Q: What does SCAN give for a neutral K monovacancy (4-fold site) in K$_3$TaO$_8$ (No. 121) (simulation box of 24 atoms)?
A: The net spin magnetic moment per cell is 1 μB and the largest local magnetic moment (spin contribution) is 0.110 μB.

Q: What does r2SCAN give for the (10-10) surface of BaMg2 (P63/mmc) (5.7 Å film)?
A: The average distance from each atom to its closest neighbor is 3.277 Å, the slab thickness d between the centres of the outermost atoms is 4.100 Å and the minimum nearest-neighbour distance is 2.984 Å.

Task: estimate the PBE result for orthorhombic BaI$_2$(010) (5.4 Å thick film).
Answer: E$_{vac}$ − E$_{CBM}$ 2.54 eV

Q: What does PBEsol give for a neutral C interstitial defect in tetragonal MoSi$_2$ (Si-rich environment, 27 atoms per supercell)?
A: The energy of formation is 4.31 eV.

Task: estimate the PBE+D3(BJ) result for an As dopant on a S site (site 2 of 3) in ordered GaSe$_{0.25}$S$_{0.75}$ (No. 156) (sublattice concentration 1/12).
Answer: cell parameter a 3.684 Å, length of lattice vector c 15.35 Å, mean distance between the dopant and its 3 nearest neighbours 2.408 Å and lattice volume change on a per-atom basis 0.270 %

Q: What does PBE give for LuBiAl2O6 (R3)?
A: The v$_L$ (polycrystal) is 5.697 km/s, the aggregate shear-wave velocity V$_S$ is 3.335 km/s and the Debye temperature from elastic constants is 496.9 K.

Q: What does PBEsol give for Al substituting for Co in CoNi3Si4 (Pm) (under +2% of biaxial strain in the (100) plane (on the ordered crystal's own axes), 1 in 4)?
A: The substitution energy E$_{sub}$ is 2.13 eV.

Task: estimate the MACE-MPA-0 (machine-learned potential) result for a neutral N monovacancy (site 3 of 3) in ordered Hf$_{0.6}$Zr$_{0.4}$N (No. 71) (relative to the pure elements, supercell of 30 atoms).
Answer: energy of formation 2.94 eV

Q: What does LDA give for ordered Cd$_{0.8}$Hg$_{0.2}$S(11$\bar{2}$0) (No. 160) (4.2 Å thick film)?
A: The computed lowest direct bandgap is 1.824 eV.

Task: estimate the PBEsol result for ordered PbSe$_{0.25}$S$_{0.75}$ (No. 221).
Answer: crystallographic density D$_x$ 7.870 g/cm³, average distance from each atom to its closest neighbor 2.981 Å, cell parameter a 5.961 Å, S–neighbour distance averaged over the 6 closest atoms 2.981 Å and Se–neighbour distance averaged over the 6 closest atoms 2.981 Å

Q: What does PBE give for a (100) film of NiSb2 (about 10 Å thick, with P for the outermost Sb)?
A: The workfunction is 4.93 eV.

Q: What does LDA give for HfWCN (P31m)?
A: The density of electronic states g(E) within roughly 0.4 eV on either side of the Fermi level is 0.370 states/eV per atom and the energy of mixing ΔE$_{mix}$ (reference states: HfWN$_2$ and HfWC$_2$, both in space group P$\bar{6}$m2) is -81.17 meV/atom.